Simulation summary

Compound & Case & Theory & Remark & E_seg,min (from a bulk Rh substitutional site, negative if bound) [eV] \\
\hline
Ta at the Rh Σ11 (113) symmetric tilt GB with [11̄0] tilt axis (fcc) & one solute per 0.84 nm² of boundary area & r²SCAN & this method missed its lab check & -0.02 \\